rVV10 run on InSbS2 (space group R3m, No. 160) finished: hole mass (harmonic mean over directions) = 0.288 m_e
AM05 run on In3Al3P4As2 (space group P3m1) finished: hole mass (harmonic mean over directions) = 0.247 m_e
r2SCAN+D3(BJ) run on C10H12N2S4 (space group P-1, No. 2) (remark: doubtful) finished: hole mass (harmonic mean over directions) = 1.649 m_e
rVV10 run on SiCl4 (space group I-43m), at 0.5 GPa finished: hole mass (harmonic mean over directions) = 1.745 m_e
DFT-PBEsol run on Mg3CdO4 (space group Cmmm, No. 65) (remark: doubtful) finished: hole mass (harmonic mean over directions) = 0.979 m_e
DFT-PBEsol run on InI3, freestanding sheet finished: hole mass (harmonic mean over directions) = 0.583 m_e
GLLB-SC run on CsO2Cl (space group Cmcm) (remark: doubtful: the differences between the cells may be largely numerical noise or rounding) finished: hole mass (harmonic mean over directions) = 2.839 m_e
DFT (r2SCAN) run on In5AlAs2P4 (space group P1, No. 1), biaxially strained by +1% in the (010) plane finished: hole mass (harmonic mean over directions) = 0.202 m_e, energy relative to the unstrained cell = 1.795 meV/atom, mean in-plane stress, positive in tension = 1.131 GPa
DFT (r2SCAN) run on Zr3Si5C8 (space group P3m1, No. 156) finished: hole mass (harmonic mean over directions) = 0.388 m_e
DFT (r2SCAN) run on NaHCl2 (space group Pnnm, No. 58), +3% strain applied along the [010] axis finished: hole mass (harmonic mean over directions) = 1.364 m_e, energy relative to the unstrained cell = 1.386 meV/atom, uniaxial stress, positive in tension = 0.719 GPa
DFT (r2SCAN) run on Li3CuI4 (space group Amm2, No. 38) finished: hole mass (harmonic mean over directions) = 1.152 m_e
DFT (r2SCAN) run on In5P2As2Sb (space group C2, No. 5) finished: hole mass (harmonic mean over directions) = 0.074 m_e, shear modulus (Hill average) = 29.58 GPa, Young's modulus (Hill average) = 75.89 GPa, Poisson's ratio (Hill average) = 0.283, Vickers hardness (empirical estimate) = 4.467 GPa
r2SCAN+D3(BJ) run on CBr4N2S3 (space group Pna21, No. 33), at p = 2 GPa (remark: doubtful) finished: hole mass (harmonic mean over directions) = 2.292 m_e
r2SCAN+D3(BJ) run on C16H11BrO (space group P21/c), at 1 GPa finished: hole mass (harmonic mean over directions) = 3.472 m_e
HLE17 run on RbAlAsH (space group P63mc, No. 186) finished: hole mass (harmonic mean over directions) = 0.387 m_e
DFT-PBEsol run on Sr2PtH4 (space group I4/mmm, No. 139) finished: hole mass (harmonic mean over directions) = 0.533 m_e, shear modulus (Hill average) = 26.33 GPa, Young's modulus (Hill average) = 66.67 GPa, elastic constant C11 = 93.86 GPa, elastic constant C12 = 23.48 GPa
DFT (r2SCAN) run on Ca3AlN3 (space group Cmcm, No. 63) finished: hole mass (harmonic mean over directions) = 0.970 m_e
DFT-PBEsol run on RbPtO6I (space group P-31c, No. 163) (remark: doubtful) finished: hole mass (harmonic mean over directions) = 4.468 m_e
SCAN+rVV10 run on trigonal Se (remark: doubtful: it relaxed to a cell whose proportions differ from the given one's by over 8%) finished: hole mass (harmonic mean over directions) = 0.392 m_e, median energy of the optical transitions = 3.406 eV [experiment: hole mass = 1.4 m_e (trigonal, density-of-states)]
DFT (r2SCAN) run on Cu2MnHfS4 (space group I-42m, No. 121), +2% equibiaxial strain in (010), other strain components zero finished: hole mass (harmonic mean over directions) = 1.466 m_e, largest spin moment on one atom = 4.339 μB, energy relative to the unstrained cell = 8.069 meV/atom, mean in-plane stress, positive in tension = 3.079 GPa
HLE17 run on BaHfN2 (space group P4/nmm) (remark: doubtful) finished: hole mass (harmonic mean over directions) = 0.636 m_e
DFT-PBEsol run on Mg2BeCd2HgSe6 (space group Pm, No. 6) finished: hole mass (harmonic mean over directions) = 0.277 m_e
DFT (LDA) run on C6H6Ga2F2O4 (space group P-1) (remark: doubtful) finished: hole mass (harmonic mean over directions) = 2.191 m_e
DFT (LDA) run on K2Se5 (space group C2/m, No. 12), at p = 4 GPa finished: hole mass (harmonic mean over directions) = 0.339 m_e